- Al adatom on free-standing graphene with a tetravacancy (one C and its three nearest neighbours removed), at the highest point of the minimum-energy path through the sheet: r²SCAN+rVV10 distance from the sheet's mid-plane 1.82 angstrom, Al Bader charge 1.06 e, site-projected moment of Al (Hirshfeld scheme) 0.18 Bohr magnetons, total magnetic moment 1 Bohr magnetons, nearest-neighbor Al–C distance 2.08 angstrom, E_def(sheet) 0.92 eV
- antipolar orthorhombic (Pbca) HfO2 with Al on 12.5% of the cation sites, Ti on 6.25% of the cation sites and compensating vacancies on 3.12% of the O sites, stress-free, one quasi-random Hf26Al4Ti2O62 cell: HSE06 on r²SCAN+rVV10 geometries (remark: not checked against measurements; the polar phase is strongly distorted) energy difference from the polar Pca2_1 phase, E − E(Pca2_1) 26.5 meV per formula unit
- diamond-cubic Ge in Fd-3m, vacancy of Ge, at the measured lattice, charge -2, spin 1, about C3v symmetry, nucleus: Ge with 4 Ge at 2.45 to 2.46 Å, 4.27 Å from the atom with the most spin, mean of 3 alike: PBEsol on HSE06 geometries (remark: the ground state is unsure; probably depends on the cell's size; sensitive to the k-mesh) spin-up minus spin-down electron count in the atom's Voronoi cell 0.021 electrons
- otherwise H-covered Si(001)-2×1, reaction B2H6(g) → BH3* + BH3(g) (dissociative adsorption) at the two atoms of one dimer (bare Ge and bare Ge), 2.36 nm² cell: RPBE//r²SCAN+rVV10 (remark: not checked against measurements) reactant adsorption energy (negative if bound) 0.18 eV, reaction energy with both reactants and products at infinite separation 0.90 eV
- monoclinic HfO2(-111) after fluorination to a coverage of 18.3 F/nm², one impact of a neutral 25 eV Ar atom, incident along the normal, aimed at a point 0.1 Å from the highest Hf atom, on a line that passes 0.54 Å from F 1.8 Å above the top and 0.10 Å from Hf at the top, slab at 0 K, depths below the host's highest atom, negative above it: r²SCAN molecular dynamics (remark: one trajectory, not a mean) substrate kinetic energy Ek at 204.3 fs 8.38 eV
- gallium zinc oxide (amorphous, 1 Ga per 5 Zn), O atom (bonded to 4 Zn; 3.03 Å from the defect) at an O vacancy (charge 0; the missing O was bonded to 4 Zn; nearest metals Zn at 1.4 Å, Zn at 1.9 Å, Zn at 1.9 Å, Ga at 3.3 Å and Zn at 3.5 Å): DFT-r2SCAN (remark: such values missed their lab check; a learned potential made the glass) ¹⁷O NMR quadrupolar coupling parameter C_Q -1.61 MHz, η (EFG) 0.62
- non-crystalline SiO2 with 4.1 surface OH groups per square nanometer, bis(acetylacetonato)dicarbonylruthenium adsorbed on a full inhibitor layer of bis(dimethylamino)dimethylsilane (bound by SiMe2(NMe2)2 + H* → SiC4H12N* + C2H7N; 2.1 per nm²), less one molecule per cell,, slab cell with a surface area of 1.45 nm²: optB88-vdW//r²SCAN+rVV10 (remark: not checked against measurements; one patch of a glass that a learned potential made; the reference layer relaxed to a lower form; the slab has a lower form) energy change on adsorption of the intact molecule (negative if bound) -1.54 eV
- gaseous Cu(acac)2, name: bis(acetylacetonato)copper: ωB97X-D3(BJ) ZPE correction 6.192 eV
- regular network Zn-O bond near the interface of a-InGaZn4O7 with an a-Al2O3 overlayer, 0.2 Å into the amorphous Al2O3 from interface 1, total charge 0, reaction: among the atoms of Zn-O + HF, a step that breaks Zn-O, O-H, O-Al, Al-O, Al-O, Al-O, Al-O and F-H and forms Ga-O, O-Al, O-Al, O-Al, Al-O, Al-F, Al-O, Al-O, Al-O, Al-F, Al-O and O-H: RPBE (remark: one path at one site in one model; a more direct path may be much lower; an end point may not be fully relaxed; more than one step, with one saddle converged; the path dips below its start; not checked against measurements) forward activation energy 0.26 eV
- fragmentation of CH2C* into surface-bound CH2 and C on the silicon/titanium-terminated (131) plane of C54 TiSi2 (unit cell with a < b < c): harmonic transition-state theory on r²SCAN+rVV10//rev-vdW-DF2 (remark: the same calculation in rev-vdW-DF2 missed its lab check on barriers) log₁₀ of the forward rate constant kf (s⁻¹) at 200 °C -4.4, log₁₀ of the forward rate constant kf (s⁻¹) at 300 °C -1.3, log₁₀ of the forward rate constant kf (s⁻¹) at 400 °C 0.9
- H-terminated Si(001)-(2×1) under −1.5% biaxial strain, reaction Si2H6(g) + H* → SiH3* + SiH4(g) (exchange with a surface group; the molecule's Si atom gives one of its own H atoms to the leaving group, and takes the surface's) at a surface Si atom, lateral cell area of 2.29 nm²: ωB97M-V//r²SCAN+rVV10 (remark: not checked against measurements) transition-state energy relative to the adsorbed state 1.90 eV, energy of the transition state above the separated reactants 1.43 eV, backward barrier from the adsorbed products 1.96 eV, overall reaction barrier, maximum energy rise from any state to a subsequent state, including product desorption 1.90 eV
- CuAl in No. 12, silicon replacing copper (SiCu), Cu sublattice 4i, first neighbor Al, first-neighbor distance 2.38 Å, cell choice β = 125°: DFT-PBEsol (remark: not checked against measurements) formation energy relative to the most stable Si site in the extreme Cu-rich limit, where a native defect has zero formation energy 0.95 eV, formation energy relative to the most stable Si site in the extreme Al-rich limit, where a native defect has zero formation energy 0.18 eV, E_f − E_f,min for Si sites at mid-range chemical potentials 0.49 eV
- the gas-phase oxidative addition Ru(CH2CHCH2)2 + H2 → RuH2(CH2CHCH2)2: transition-state theory with Eckart tunneling on ωB97M-V//ωB97X-D3(BJ) (remark: this method missed its lab check on rates; in ωB97M-V at 300 °C it's limited by collisions, so only an upper bound; overstated, as the saddle lies below the reactants; may be far slower at low pressure) log10 per-collision reaction probability (HPL, 100 °C) 0.0, log10 per-collision reaction probability (HPL, 200 °C) 0.0, log10 per-collision reaction probability (HPL, 300 °C) 0.0, log10 per-collision reaction probability (HPL, 400 °C) 0.0
- the aqueous cleavage of the Si-O bond of Si(OSi(OH)3)2(OH)-OSi(OH)3 (a cluster model of SiO2) by water, 3 further explicit waters, in pure water, associative path: r²SCAN-D4/SMD//B3LYP-D4 (remark: this method missed its lab check) Gibbs energy of activation at 25 °C taken as the largest increase from the reactants or any preceding minimum 78.3 kJ mol⁻¹, log₁₀(k_TST/s⁻¹) per bond (pure H₂O, 25 °C) -0.9
- reaction of water with Si(OH)3–CH2SiH3 (model compound for SiC or SiCO) that cleaves the Si–C linkage in aqueous solution, model with 4 extra explicit waters, reacting associatively in pure water: ωB97M-V/SMD//B3LYP-D4 (remark: this method missed its lab check; the change with temperature is unreliable) Gibbs energy of activation at 80 °C taken as the largest increase from the reactants or any preceding minimum 193.5 kJ mol⁻¹, log₁₀(k_TST/s⁻¹) per bond (pure H₂O, 80 °C) -15.7, Gibbs energy of activation at 160 °C taken as the largest increase from the reactants or any preceding minimum 210.8 kJ mol⁻¹, log₁₀(k_TST/s⁻¹) per bond (pure H₂O, 160 °C) -12.5
- AlN with 16.7% cation-site In doping in the layered-hexagonal (h-BN-type) phase, layers held planar, fully relaxed, single Al40In8N48 SQS: r²SCAN+rVV10 volume per cation 21.11 Å^3, c/a ratio 1.289